{"formula": "N_O defect near the interface between amorphous Al2O3 and the amorphous InGa3Zn2O8 beneath it", "case": "0.2 Å into the amorphous InGa3Zn2O8 from interface 1", "xc": "HISS", "remark": "one site in one model; a nearby site is lower; a lower state of another sort isn't counted; includes a wider rearrangement of the stack; an unsure charge correction; the same calculation in HSE06 missed its lab check", "Fermi level above the amorphous InGa3Zn2O8 VBM at which charge states +5 and +4 have equal formation energy [eV]": 1.72, "Fermi level above the amorphous InGa3Zn2O8 VBM at which charge states +4 and +3 have equal formation energy [eV]": 2.24}